DFT results

Formula  Case  Theory  Remark  Result
gaseous Ni(HCOO)(acac)  acac: acetylacetonate  ωB97M-V//ωB97X-D3(BJ)  a ground state's spin is unsure  multiplicity of the electronic ground state 3
gaseous Ir(NH2)F5  -  ωB97M-V//ωB97X-D3(BJ)  -  multiplicity of the electronic ground state 4
gaseous VH(N(CH3)2)3  -  ωB97M-V//ωB97X-D3(BJ)  -  multiplicity of the electronic ground state 2
gaseous MnCp(C2H4)(CO)2⁻  in loosely held pieces, anion of: dicarbonyl(cyclopentadienyl)(ethylene)manganese  ωB97M-V//ωB97X-D3(BJ)  -  2S+1 (ground state) 2